According to r2SCAN molecular dynamics, one impact of a neutral 6.8 eV Xe atom on adsorbate-free Pt(111) (incidence angle 45° from the surface normal, impact parameters 0.88 and 1.29 Å to two top-layer Pt atoms, slab at 0 K) (remark: not checked against measurements; one trajectory, not a mean) has a KE of reflected Xe of 3.23 eV, a final-to-initial energy ratio of scattered Xe of 47.5 %, an outgoing angle of the reflected xenon atom with respect to the surface normal of 47 ° and an angular deflection of the scattered xenon from its initial direction of 90 °.
At the rev-vdW-DF2 level, gaseous NbC12Cl4H14P2, the monomer of Nb2(C6H7P)4Cl8 (C6H7P has SMILES Pc1ccccc1) (from the crystal with space group Pbca, 4 formula units per primitive cell) shows a net dipole moment of 8.41 D.
According to PBE0-D3(BJ)/SMD//B3LYP-D4, the aqueous oxidation of the Si-Si bond of SiH(SiH3)2-SiH3 (a cluster model of silicon) by peracetic acid with HF (3 further explicit waters, etchant at 1 mol/L, its parts already together, one-step oxidation) (remark: this method missed its lab check) has an effective activation Gibbs energy at 25 °C (maximum rise above the lowest preceding minimum, reactants included) of 108.1 kJ mol⁻¹ and a log10 of the per-bond transition state theory rate in s⁻¹ at 25 °C with 1 M preformed etchant complex of -6.1.
At the optB88-vdW//rev-vdW-DF2 level, H2 adsorbed on the Mo (110) facet (remark: the same calculation in rev-vdW-DF2 missed its lab check on binding energies) shows a harmonic-oscillator adsorption free energy at 10 Pa, 200 °C of 0.59 eV, a harmonic-oscillator adsorption free energy at 10 Pa, 300 °C of 0.78 eV and a harmonic-oscillator adsorption free energy at 10 Pa, 400 °C of 0.97 eV.
At the r2SCAN level, oxygen vacancy near the a-SiO2/a-InGaZnO4 interface (model 2) (layer: amorphous InGaZnO4, distance from interface 2: 1.3 Å, bonded atoms: 2 In + 1 Zn) (remark: one site in one model; one charge is only metastable; the glass itself may hold the carrier; a lower structure may be missing; the same calculation in HSE06 missed its lab check) shows an ε(+2/0) − E_VBM, a-InGaZnO4 of 1.82 eV.
At the LDA on r2SCAN geometries level, slip by 1/2[1-10] on (110) in HfN (Fm-3m) (under 3% tensile strain along the plane's normal, counting the work against that constant stress) (remark: not checked against measurements) shows an unstable SFE with out-of-plane relaxation only of 1069 mJ/m².
According to r2SCAN+rVV10, a freestanding (001)-oriented tetragonal Hf0.5Zr0.5O2 (P42/nmc) thin film with a thickness of 6 cation layers (indices defined for lattice constants 3.6, 3.6, 5.2 Å, hafnium and zirconium occupying alternate planes, double-sided adsorption with 4 H2O per side in a 26 Å² cell) (remark: not checked against measurements; the film left that phase as it relaxed, and what it became depends on the search) has an excess normal force per unit width per face along the 5.06 Å cell edge (positive in tension) of 0.32 N/m, a half the slab's total excess 2D stress perpendicular to the 5.06 Å lattice vector (tensile positive) of -0.98 N/m and a per-face excess shear stress magnitude along the 5.06 Å cell vector of 0.52 N/m.
According to transition-state theory on ωB97M-V//r2SCAN+rVV10, the reaction [C4H10O3P]H* + HfI4 → [C4H10O3P]HfI3* + HI at a full inhibitor layer of butylphosphonic acid (bound by BuPO3H2 + OH* → PC4H10O3* + H2O; 3.3 per nm²) on amorphous HfO2 film surface with an areal OH density of 6.7/nm² (supercell area 1.19 nm², p_gas = 10 Pa) (remark: not checked against measurements; from a constrained structure, not a true saddle; one patch of a glass that a learned potential made; the top may be a constrained point on the way into the layer; with estimated vibrations) has a log10 of the site-normalised net rate (s⁻¹) at 150 °C, parallel reactions not considered of 3.5, a log10 of the site-normalised net rate (s⁻¹) at 250 °C, parallel reactions not considered of 2.6 and a log10 of the site-normalised net rate (s⁻¹) at 350 °C, parallel reactions not considered of 1.9.
According to rev-vdW-DF2//r2SCAN+rVV10, the reaction SiH4(g) → SiH3* + H* (dissociative adsorption) at the two atoms of one dimer (bare Ge and bare Ge) on clean Si(001)-2×1 with its top two layers of Ge (lateral cell area of 2.36 nm²) (remark: not checked against measurements) has an adsorption energy before reaction, E(adsorbed) − E(separated) of -0.28 eV and an energy of reaction, from isolated reactants to product of -1.16 eV.
At the r2SCAN ΔSCF on HSE06 geometries level, an O atom (bonded to 1 Ga at 1.85 Å and 2 Zn at 1.90 to 1.95 Å; 4.6 Å from the defect's centre; 1.7 Å into the amorphous InGaZnO4 from the interface) at an O vacancy with added N (charge -1; 2.5 Å into the amorphous InGaZnO4 from the interface) in a stack of amorphous Al2O3 on amorphous InGaZnO4 (remark: atoms' shifts narrowly missed their lab check; one small model of the interface; includes a wider rearrangement of the stack) shows an O 1s chemical shift from the average binding energy in the bulk-like region of the amorphous InGaZnO4 in the absence of the defect of -0.69 eV.
According to r2SCAN, S on C's site in C (Fd-3m) has a d_min(S–C), q = +2 of 1.69 Å, a displacement of S from the lattice site in charge state +2 of 0.00 Å, a d_min(S–C), q = +1 of 1.70 Å, a displacement of S from the lattice site in charge state +1 of 0.09 Å, a d_min(S–C), q = 0 of 1.70 Å and a displacement of S from the lattice site in charge state 0 of 0.20 Å.
According to ωB97M-V/SMD//B3LYP-D4, TS2 (aqueous Si–O cleavage by HF2⁻, Si(OSiH3)(OH)2-OH cluster model of SiO2) (3 further explicit waters, etchant at 1 mol/L, associative path; at this point: 2 H transfers) has a Si-O Wiberg bond order (bond to the leaving group) of 0.51, an IAO charge on the central Si atom of 1.91 e and an IAO charge q(O) of the leaving atom of -0.82 e.
At the B3LYP-D4/C-PCM level, the second transition state in the aqueous cleavage of the Si-Ge bond of Si(GeH3)(OH)2-GeH3 (a cluster model of SiGe) by HO2⁻ (keeping its O-O bond) (3 further explicit waters, etchant at 1 mol/L, associative path; at this point: Si-Ge breaks) shows a length of the Si–Ge bond to the leaving group of 3.128 Å and a magnitude of the unstable-mode frequency of 80 cm^-1.
According to r2SCAN on r2SCAN+rVV10 geometries, a C atom (bonded to H and 2 C; one of 5 alike) of intact adsorbed aniline on (2×2)-O/Ru(0001) (0.25 ML, hcp hollow) (coverage 0.99 × 10¹⁴ cm⁻²) has a ground-state partial charge on C from Bader analysis of 0.07 e, a final-state partial charge on C from Bader analysis, including the charge of the core hole of -1.25 e, a number of electrons gained by the adsorbate on core-hole formation from Bader analysis, which overestimates the charge transfer of 0.59 and a spread of the C 1s initial-state shifts across like atoms (highest minus lowest) of 0.16 eV.
According to r2SCAN+rVV10, tetragonal (P4mm) KNbO3(001) sandwiched between short-circuited Au(001) electrodes (17 cation planes thick, ending in KO, fcc Au strained to fit the film, abrupt single-domain model, at the interface that the polarization points away from) (remark: not checked against measurements) has an areal number density of film O to electrode Au contacts of 6.3 per nm², a shortest O(film)–Au(electrode) distance of 2.06 Å, an average length of interfacial contacts between O atoms of the film and Au atoms of the electrode of 2.06 Å, an areal number density of film K to electrode Au contacts of 31.7 per nm², a shortest K(film)–Au(electrode) distance of 2.94 Å and an average length of interfacial contacts between K atoms of the film and Au atoms of the electrode of 3.50 Å.
According to PBEsol on rescaled r2SCAN geometries (VASP), Cd on In's site at the coherent twin boundary on (111) in InP (F-43m) (a rotation twin, charge -1) (remark: not checked against measurements; uncertain by about 0.005 eV from the potential step across the fault) has a dopant segregation energy at the site closest to the fault plane, taken from the side of the polar fault with the lower dopant energy, negative values meaning segregation is favored of 0.007 eV and a minimum segregation energy over sites near the planar fault, for the side of the polar fault on which the defect has the lower energy, negative if bound to the fault of 0.000 eV.
According to r2SCAN, Ti at the Rh(111)/3C-SiC(111) coincidence interface with Si-terminated SiC (solute coverage 1 atom per 0.75 nm², 4:3 coincidence cell, 30° rotation, SiC strained 0.7% and 0.7%) (remark: this method missed its lab check; an idealized interface, with no sites tried inside the SiC; the conductor would break within itself first; includes a transfer of charge that parted faces wouldn't have) has an effect of solute on work of separation, per solute atom, Rice-Wang (positive = cohesion-enhancing, negative = embrittling), SiC-side fracture surface carrying the solute of 2.47 eV and a solute-induced change in the work of separation per unit area, with the solute left on the SiC fracture surface of 0.53 J/m^2.
At the CCSD(T)//ωB97X-D3(BJ) level, the vapor-phase elimination of atomic O from MoOBr4 to give MoBr4 (remark: not checked against measurements; some of this molecule's thresholds have a large triples correction) shows a bond dissociation energy at 0 K of 4.72 eV.
At the HSE06-D3//r2SCAN+rVV10 level, EtSH adsorbed on fluorinated anatase TiO2(101), with 5.2 terminal F and 5.2 bridging F per nm² (undissociated, 0.86 molecules/nm²) (remark: not checked against measurements; the program warned about an electronic state; the gap nearly closes, so it's sensitive to the cell and method) shows an adsorption energy, defined as E(adsorbate/surface) − E(surface) − E(free adsorbate) of -0.32 eV.
At the r2SCAN ΔSCF on HSE06 geometries level, an O atom (bonded to 1 Si at 1.69 Å and 2 Hf at 2.06 to 2.15 Å; 1.9 Å from the defect's centre; 0.2 Å into the monoclinic HfO2 from the interface) at an O vacancy (charge 0; 0.2 Å into the monoclinic HfO2 from the interface) in a stack of monoclinic-phase (001) HfO2 on top of a-SiO2 (remark: atoms' shifts narrowly missed their lab check; one small model of the interface) shows an O 1s BE shift vs. the mean BE inside defect-free m-HfO2 of 0.49 eV.
At the PBEsol level, the (010) 180° DW in polar Pca21-phase Hf0.5Zr0.5O2 (with the tetragonal pattern kept and the polar layers shifted by half a cell, cations ordered in planes that alternate along c) (remark: not checked against measurements) shows a domain wall formation energy per unit area of 317.9 mJ/m², a barrier for the whole wall to move one step, with oxygen staying in its cation tetrahedron of 94.1 mJ/m² and a polarization discontinuity across the wall, O retained in its cation tetrahedron of 108.8 μC/cm2.
According to DD-PBE0, O_i in a-In-Zn-O (In:Zn = 1:2) (peroxide configuration when the defect charge is 0, one O coordinated to In at 2.23 and 2.32 Å, the other to In at 2.19, 2.29 and 2.41 Å) (remark: a learned potential made the glass; not checked against measurements, and a related check on crystals missed; a single hole may be bound too weakly; one site in one model) has a (0/−1) thermodynamic transition level below the conduction band edge of 0.64 eV, a (−1/−2) thermodynamic transition level below the conduction band edge of 1.40 eV, an acceptor ionization energy (0/−1) of 2.28 eV and a (−1/−2) thermodynamic transition level above the valence band edge of 1.52 eV.
According to HSE06-D3(BJ)//r2SCAN+rVV10, the etch step (*O)2SiF2 + HCl(g) → (*O)SiClF2 + *OH (HCl breaking the Si-O back bond; once the site has reacted with 1 HF) on α-cristobalite SiO2(101) with 4.9 F per nm² (1.63 nm² cell) (remark: r2SCAN+rVV10 missed its lab check on barriers) has an activation energy from the adsorbed state of 1.47 eV, an energy of the transition state with respect to the infinitely separated reactants of 1.27 eV, an activation energy of the reverse reaction of 0.89 eV and an effective barrier (largest energy rise from an earlier to a later state along the pathway) of 1.47 eV.
According to HSE06, V_O near the a-Al2O3/a-InGa3Zn2O8 interface (0.3 Å into the amorphous InGa3Zn2O8 from interface 1, total charge 0, reaction: the O vacancy + H2 → 2 H on its cations) (remark: one path at one site in one model; the products have a lower arrangement; not checked against measurements) has a FS energy referenced to the separated reactants, neutral site and gas-phase H2 of 1.08 eV.